DFT results

Pt4Se5STe2 (P1) | HSE06+D3(BJ) | electronic DOS in a window of about ±0.4 eV centered on the Fermi energy 0.181 states/eV per atom
Sr4Sb2N(100) (I4/mmm), 12.6 Å film | HISS | work function φ 3.71 eV
NiPdFe2(100) (I4/mmm), 3.6 Å film | MACE-MPA-0 (machine-learned potential) | surface formation energy 1.73 J/m2
majindeite (Mo3Mg2O8), iron substitutional on magnesium (Fe_{Mg}) (4-fold site), 1 in 4 | PBEsol | net spin magnetization integrated over the cell 4.041 Bohr magnetons
PbSbO2I, (110) film, about 11 Å thick (on the ordered crystal's own axes) | HISS | electron affinity 3.19 eV
SnPd3Mg2 (P-3m1) | PET-OMat-S (machine-learned potential) | wavenumber of the lowest-lying optical phonon at the Brillouin zone centre (negative if imaginary) 75.05 cm^-1
Ga2In2Se5Te (Cm), sheet, 1 layer | BEEF-vdW (remark: doubtful: it includes the strain energy of another functional's geometry) | E_f -0.40 eV/atom
IrScBa2O6 (Fm-3m) | r2SCAN | electronic DOS in a window of about ±0.4 eV centered on the Fermi energy 0.285 states/eV per atom | spin polarization ratio near the Fermi energy -81.16 % | max. atomic spin moment m_s 0.943 Bohr magnetons